Simulation summary

| Crystal | Space group | System | Method | Result | expt. |
|---|---|---|---|---|---|
| Ca2ZnCu11Ge4 | I4/mmm | - | r2SCAN | DOS within ~0.4 eV of E_F 0.283 states/eV per atom | - |
| Ti3Al | P63/mmc, #194 | - | HSEsol | theoretical energy gap 0.0 eV | band gap 0 eV (metallic, no gap) |
| Co7Cu | R-3m | Ga substituting for Co (site 4 of 4), 14.3% Ga | r2SCAN | unit-cell edge length a 2.537 Å; c lattice constant 49.02 Å; mean dopant–neighbour distance over the 12 closest atoms 2.564 Å; relative change in volume per atom 4.445 % | - |
| wurtz-stannite Ag2CdSiS4 | - | Ge substitutional on Si (Ge_Si), site fraction 1/4 | r²SCAN+rVV10 | substitution energy E_sub 1.1 eV | - |
| YTiNbIr2 | I-4m2, #119 | Pt substitutional on Ir (Pt_Ir), site fraction 1/10 | HSE06 | DOS within ~0.4 eV of E_F 0.520 states/eV per atom | - |
| CaMgZn2Al2 | P-3m1 | neutral Mg vacancy, 36-atom cell, from the pure elements | r2SCAN | defect formation enthalpy ΔH_f 1.0 eV | - |
| Au4Cu3 | I4/mmm, #139 | neutral Au on the Cu site (Au_Cu) (13-fold site), 35-atom simulation cell | r2SCAN | DOS within ~0.4 eV of E_F 0.280 states/eV per atom | - |
| La3P2S | P-3m1, #164 | (11-20)-oriented surface, 8.4 Å slab | TM | E_vac − E_F 2.8 eV | - |